DFT results

formula, symmetry, theory, result
Hf3CoPt2Sn3, Imm2, r2SCAN, shear modulus μ 60 GPa; Young's modulus 159 GPa
W2P, P4/nmm, LDA, cell volume per atom 14.2 Å³/atom